First-principles data

Task: estimate the PBE result for CNZr2 in R-3m, #166 ((0001) biaxial strain, ε = +1.5%).
Answer: density of states within about 0.2 eV of the Fermi level 0.260 states/eV per atom, mean Fermi velocity 7.930 10⁵ m/s, energy relative to the unstrained cell 8.463 meV/atom and mean in-plane stress, positive in tension 7.145 GPa

Task: estimate the r²SCAN result for Ga2AlAsSb2 in Imm2 (-3% biaxial strain in the (001) plane).
Answer: volume 26 Å³/atom

Task: estimate the SevenNet-0 (machine-learned potential) result for Ag2Br6Se in Fm-3m, #225.
Answer: volume 29 Å³/atom

Task: estimate the PBE result for Co3Pd in C2/m (on the lattice of Co3Cu).
Answer: magnetic moment 1.4 μB/atom

Q: What does PBEsol give for ScInN2 in P4/mmm (+0.5% uniaxial strain along [001])?
A: The energy relative to the unstrained cell is 0.231 meV/atom and the uniaxial stress, positive in tension is 1.196 GPa.

Q: What does GFN1-xTB (tight binding) give for ordered W0.5Mo0.5SSe in P3m1, #156 (remark: doubtful: it relaxed to a cell whose proportions differ from the given one's by over 8%)?
A: The volume is 18 Å³/atom.

Q: What does PET-OMat-S (machine-learned potential) give for HfO4Si in Cmmm, #65 (uniaxial strain ∥ [001]: +1.5%)?
A: The energy relative to the unstrained cell is 2.508 meV/atom and the uniaxial stress, positive in tension is 5.070 GPa.

Task: estimate the MACE-MPA-0 (machine-learned potential) result for Li2PbTiO4 in I-4m2.
Answer: volume 13 Å³/atom